Computed values

KLi2F3 (space group #71) ((010) in-plane biaxial strain of -0.8%) was studied in DFT (r2SCAN), where its V/N equals 11.3 A^3/atom.
r-BS (space group R-3m) was studied in optB88-vdW, where its V/N equals 13.8 A^3/atom.
wurtzite-derived Zn2PN3 (uniaxial strain ε = +1% along [100]) was studied in DFT (LDA), where its V/N equals 10.2 A^3/atom.
Within vdW-DF3-opt2, SrSe2 (space group C2/c) is found to have a V/N of 28.5 A^3/atom.